Computed values

Within DFT-PBEsol, AgTlSSe (I212121) is found to have a Hill shear modulus of 13.57 GPa, a VRH Young's modulus of 37.48 GPa, a ν_VRH of 0.381, a speed of sound (longitudinal, polycrystalline) of 3.267 km s⁻¹, an isotropic aggregate VS of 1.431 km s⁻¹ and a Debye temperature from elastic constants of 161.3 K. Within DFT-r2SCAN, Ag2HgSnS4 (I-42m, no. 121) (+0.5% uniaxial strain parallel to [001]) is found to have an average lateral strain of -0.217 %. Within rVV10, WReS3Se (P3m1, no. 156) is found to have a compression modulus of 52 GPa. MgMnPt2 (Cmmm) was studied in DFT-HSE06, where its computed band gap equals 0.00 eV. Within DFT-PBEsol, CrNiAuPd (Pmmm, no. 47) is found to have a volume of 13.8 Å³/atom. Mg4PdAl (I422) was studied in DFT (LDA), where its computed band gap equals 0.00 eV. Si5C (P-6m2) (-2% uniaxial strain along [1-100]) was studied in MEAM (force field), where its E(ε) − E(0) equals 2.536 meV per atom and its applied uniaxial stress (σ > 0 for tension) equals -4.258 GPa. La4CoIr3Ge4 (I-42m, no. 121) was studied in DFT-HSE06, where its computed band gap equals 0.00 eV. BaAu2In2 (I4/mmm) was studied in WC (remark: doubtful: it includes the strain energy of another functional's geometry), where its ΔEf equals -0.58 eV/atom. Within DFT-r2SCAN, TiTaCr4 (F-43m, no. 216) is found to have a volume of 13.4 Å³/atom. Within DFT-PBEsol, CdBe4S2Se3 (R3m) is found to have a direction-averaged hole mass mh (harmonic mean) of 0.624 m_e, a Hill shear modulus of 41.73 GPa, a VRH Young's modulus of 105.8 GPa, a C11 of 132.7 GPa and a C12 of 43.50 GPa. MgNbIrNi (F-43m, no. 216) was studied in DFT (LDA), where its ΔEf equals -0.33 eV/atom.